Compound & Symmetry & System & Method & Remark & a$_{iso}$(¹¹⁹Sn) [MHz] & A$_{dip}$(¹¹⁹Sn) (A∥ = A$_{iso}$ + 2A_dip) [MHz] \\
\hline
rutile SnO$_{2}$ & #136 & Ga-Ga pair (Ga$_{\mathrm{Sn}}$–Ga$_{\mathrm{Sn}}$), charge -1, spin 1/2, about Cs symmetry, nucleus: Sn with 6 O at 2.05 to 2.10 Å, 3.64 Å from the atom with the most spin & DD-PBE0 on HSE06 geometries & the isotropic part lacks core polarization & 9.78 & -0.50 \\